DFT results

Crystal & Symmetry & Case & Theory & Result \\
\hline
CsPaO$_3$ & Fd$\bar{3}$m & - & r2SCAN+rVV10 & D$_{calc}$ 6.90 g/cm³; cohesion energy 6.58 eV/atom \\
bismuth orthoborate & P2$_1$/c & - & DFT-r2SCAN & D$_{calc}$ 7.00 g/cm³; signed distance to the hull of all other phases (positive above) 53 meV per atom; cohesion energy 5.33 eV/atom \\
Pt$_5$AlP & P4/mmm & - & DFT-r2SCAN & D$_{calc}$ 16.40 g/cm³; signed distance to the hull of all other phases (positive above) -31 meV per atom; cohesion energy 5.72 eV/atom; total DOS at the Fermi energy 0.12 per eV per atom \\
Li$_{13}$Ta$_4$O$_{16}$F & I4/m & - & r2SCAN+rVV10 & D$_{calc}$ 6.07 g/cm³; signed distance to the hull of all other phases (positive above) 19 meV per atom; cohesion energy 5.72 eV/atom \\
T2-MgAl2C2 & P-3m1 & - & DFT-r2SCAN & D$_{calc}$ 2.98 g/cm³; signed distance to the hull of all other phases (positive above) -35 meV per atom; cohesion energy 5.01 eV/atom \\
Ni$_{24}$Si$_8$C & P4/mmm & no spin & DFT-r2SCAN & D$_{calc}$ 8.01 g/cm³; cohesion energy 5.08 eV/atom; total DOS at the Fermi energy 0.47 per eV per atom \\
vaterite-type YBO3 & C2/c & - & DFT-r2SCAN & D$_{calc}$ 4.50 g/cm³; signed distance to the hull of all other phases (positive above) -83 meV per atom; cohesion energy 7.14 eV/atom \\
IrCu4Zn & P-6 & - & DFT-r2SCAN & D$_{calc}$ 11.45 g/cm³; cohesion energy 4.05 eV/atom; total DOS at the Fermi energy 0.407 per eV per atom \\
CsBa$_2$Sn$_6$ & P$\bar{3}$m1 & - & DFT-PBE & D$_{calc}$ 5.33 g/cm³; signed distance to the hull of all other phases (positive above) 14 meV per atom; cohesion energy 3.08 eV/atom; total DOS at the Fermi energy 0.43 per eV per atom \\
MgZnF$_4$ & Cmmm & - & DFT-r2SCAN & D$_{calc}$ 4.09 g/cm³; signed distance to the hull of all other phases (positive above) 2 meV per atom; cohesion energy 4.33 eV/atom \\
BaNiGe & Pnma & - & DFT-r2SCAN & D$_{calc}$ 5.89 g/cm³; signed distance to the hull of all other phases (positive above) -41 meV per atom; cohesion energy 4.06 eV/atom; total DOS at the Fermi energy 0.64 per eV per atom \\
CaBeGe & P4/nmm & - & DFT-r2SCAN & D$_{calc}$ 3.62 g/cm³; signed distance to the hull of all other phases (positive above) 66 meV per atom; cohesion energy 3.70 eV/atom; total DOS at the Fermi energy 0.10 per eV per atom \\